Calculations on Ga3AlN3As (space group Cm) with DFT-HSE06 yield a DOS near E$_{F}$ (about ±0.4 eV) of 0.020 states/eV per atom.
With DFT (LDA), we obtain for a neutral gold vacancy defect (VAu) in Al$_{3}$AuNi$_{4}$ (space group P4/mmm) (32-atom cell) (remark: doubtful: the average over energy may be far from the value at the Fermi level itself, and can even change the other way) a DOS near E$_{F}$ (about ±0.4 eV) of 0.477 states/eV per atom.
With OFR2, we obtain for a substitutional tellurium impurity at the selenium site (TeSe) in WTa$_{3}$S$_{6}$Se$_{2}$ (space group Imm2) (1 in 4) a DOS near E$_{F}$ (about ±0.4 eV) of 0.497 states/eV per atom.
Calculations on Pt$_{3}$CoLa$_{2}$Ge$_{4}$ (space group C222) with DFT-PBEsol yield a DOS near E$_{F}$ (about ±0.4 eV) of 0.550 states/eV per atom, an electron spin polarization in an energy window around E$_{F}$ of -1.76 % and a highest spin moment of any atom of 1.064 μ_B.
With DFT-PBEsol, we obtain for a sheet of NbMn2S6 a DOS near E$_{F}$ (about ±0.4 eV) of 0.424 states/eV per atom, an electron spin polarization in an energy window around E$_{F}$ of -36.67 % and a highest spin moment of any atom of 2.190 μ_B.
Calculations on a substitutional antimony impurity at the selenium site (SbSe) (2-fold site) in Ag$_{2}$TeSe$_{4}$ (space group Pbam) (1 in 16) with r2SCAN+SOC (remark: doubtful: the cells may differ in a second way, such as a distortion that only some of them made, so their differences needn't come from the stated change) yield a DOS near E$_{F}$ (about ±0.4 eV) of 0.394 states/eV per atom.
Calculations on a neutral copper vacancy defect (VCu) in rhombohedral perovskite CuLaO$_{3}$ (40-atom cell) with DFT-r2SCAN yield a DOS near E$_{F}$ (about ±0.4 eV) of 0.209 states/eV per atom.
Calculations on a substitutional copper impurity at the nickel site (CuNi) in δ-Ni$_{2}$Al$_{3}$ (1 in 18) with DFT (LDA) yield a DOS near E$_{F}$ (about ±0.4 eV) of 0.267 states/eV per atom.
Calculations on Ru$_{4}$MnGe$_{3}$ (space group I4/mmm) with DFT-r2SCAN yield a DOS near E$_{F}$ (about ±0.4 eV) of 0.438 states/eV per atom and a highest spin moment of any atom of 3.482 μ_B.
With r2SCAN+SOC, we obtain for Ag$_{8}$La$_{2}$Ca$_{2}$Si$_{7}$Ge (space group Imma) (far pair) a DOS near E$_{F}$ (about ±0.4 eV) of 0.268 states/eV per atom.
With DFT-r2SCAN, we obtain for NbV5Ni2 (space group P-4m2) a DOS near E$_{F}$ (about ±0.4 eV) of 1.254 states/eV per atom, a modulus of rigidity (Hill average) of 96.77 GPa, an aggregate Young's modulus Y (VRH) of 251.4 GPa, a ΔE$_{mix}$ vs. Pm$\bar{3}$n V$_{3}$Ni and Pm$\bar{3}$n Nb$_{3}$Ni of 33.81 meV atom⁻¹, a ν$_{H}$ of 0.299 and a polycrystalline longitudinal sound velocity of 6.771 km/s.
Calculations on a neutral F vacancy in WPO4F (space group C2/c) (28-atom cell) with BEEF-vdW yield a DOS near E$_{F}$ (about ±0.4 eV) of 0.494 states/eV per atom.
With DFT (LDA), we obtain for a neutral copper vacancy defect (VCu) in infinite-layer barium cuprate (32-atom cell) a DOS near E$_{F}$ (about ±0.4 eV) of 0.674 states/eV per atom.
Calculations on Ti substituting for Mo (12-fold site) in Mo3Al8 (space group C2/m) (1 in 9) with DFT-HSE06 (remark: doubtful: the cell isn't fully relaxed) yield a DOS near E$_{F}$ (about ±0.4 eV) of 0.252 states/eV per atom.
With DFT-HSE06, we obtain for a substitutional silver impurity at the ruthenium site (AgRu) in In$_{2}$RuMg (space group Cmcm) (1 in 6) a DOS near E$_{F}$ (about ±0.4 eV) of 0.354 states/eV per atom.
Calculations on Cu$_{3}$Ag$_{2}$ (space group P4$_{2}$/m) with DFT-HSE06 yield a DOS near E$_{F}$ (about ±0.4 eV) of 0.229 states/eV per atom.
Calculations on V$_{12}$As$_{3}$P (space group Fm$\bar{3}$) with DFT-PBEsol yield a DOS near E$_{F}$ (about ±0.4 eV) of 0.788 states/eV per atom and a ΔE$_{mix}$ vs. Pm$\bar{3}$n V$_{3}$P and Pm$\bar{3}$n V$_{3}$As of 2.391 meV atom⁻¹.
With MS-B86bl, we obtain for a substitutional nickel impurity at the iridium site (NiIr) in IrTaHf$_{2}$ (space group P4/mmm) (1 in 8) a DOS near E$_{F}$ (about ±0.4 eV) of 0.844 states/eV per atom.
Calculations on a neutral gallium vacancy defect (VGa) (site 2 of 5) in Ga$_{5}$N$_{3}$P$_{2}$ (space group R3m) (30-atom cell) with DFT (LDA) yield a DOS near E$_{F}$ (about ±0.4 eV) of 0.259 states/eV per atom.
With DFT-PBEsol, we obtain for a substitutional vanadium impurity at the niobium site in NbBaO$_{3}$ (space group P6$_{3}$/mmc) (1 in 8) (remark: doubtful: the moment doesn't fit the electron count, so bands are partly filled on this k-mesh) a DOS near E$_{F}$ (about ±0.4 eV) of 0.256 states/eV per atom, an electron spin polarization in an energy window around E$_{F}$ of 11.99 %, a net spin magnetisation per cell of 1.258 μ_B and a highest spin moment of any atom of 0.915 μ_B.
With rev-vdW-DF2, we obtain for a neutral Au-on-Pt antisite in Mg4Pt2PdAu (space group R-3m) (32-atom cell) a DOS near E$_{F}$ (about ±0.4 eV) of 0.325 states/eV per atom.
With DFT-PBEsol, we obtain for a neutral aluminum vacancy defect (VAl) (site 1 of 6) in Al$_{6}$N$_{4}$PSb (space group Cm) (24-atom cell) (remark: doubtful: it relaxed to a cell whose proportions differ from the given one's by over 8%) a DOS near E$_{F}$ (about ±0.4 eV) of 0.080 states/eV per atom.
With HISS, we obtain for Cu$_{6}$Ag (space group I4/mmm) a DOS near E$_{F}$ (about ±0.4 eV) of 0.217 states/eV per atom.
With AM05, we obtain for a neutral Pd vacancy (next to 8 Pd and 4 Pt) in RhPtPd6 (space group P4/mmm) (32-atom cell) a DOS near E$_{F}$ (about ±0.4 eV) of 1.709 states/eV per atom.
With DFT-HSE06, we obtain for a neutral niobium vacancy defect (VNb) (site 2 of 4) in Nb$_{15}$Ti (space group Pm$\bar{3}$m) (32-atom cell) a DOS near E$_{F}$ (about ±0.4 eV) of 1.060 states/eV per atom.
With DFT (LDA), we obtain for RuCoYGe$_{2}$ (space group I$\bar{4}$m2) a DOS near E$_{F}$ (about ±0.4 eV) of 0.490 states/eV per atom.
Calculations on a substitutional antimony impurity at the tantalum site (SbTa) (next to 6 C) in NbTaCN (space group P3m1) (1 in 12) with DFT-PBEsol yield a DOS near E$_{F}$ (about ±0.4 eV) of 0.380 states/eV per atom.
Calculations on tantalum arsenide (TaAs) (space group Cmcm) with DFT-PBEsol yield a DOS near E$_{F}$ (about ±0.4 eV) of 0.460 states/eV per atom.
With DFT-HSE06, we obtain for TaVCrC2 (space group R3m) a DOS near E$_{F}$ (about ±0.4 eV) of 0.508 states/eV per atom.
Calculations on a substitutional gallium impurity at the iron site (GaFe) (site 3 of 5) in Pt$_{8}$Co$_{3}$Fe$_{5}$ (space group Pm) (1 in 10) with DFT-PBEsol yield a DOS near E$_{F}$ (about ±0.4 eV) of 0.861 states/eV per atom, an electron spin polarization in an energy window around E$_{F}$ of -46.29 %, a net spin magnetisation per cell of 43.08 μ_B and a highest spin moment of any atom of 3.033 μ_B.
With DFT-r2SCAN, we obtain for a substitutional cadmium impurity at the gold site (CdAu) (next to 4 Al, 1 Au and 5 Mn) in AlAu$_{3}$Mn$_{2}$ (space group P4mm) (1 in 12) a DOS near E$_{F}$ (about ±0.4 eV) of 0.332 states/eV per atom, an electron spin polarization in an energy window around E$_{F}$ of -14.44 %, a net spin magnetisation per cell of 34.66 μ_B and a highest spin moment of any atom of 4.286 μ_B.
With r2SCAN+SOC, we obtain for La substituting for Ta (6-fold site) in Ta4AlC3 (space group P63/mmc) (4.17% La) a DOS near E$_{F}$ (about ±0.4 eV) of 0.262 states/eV per atom.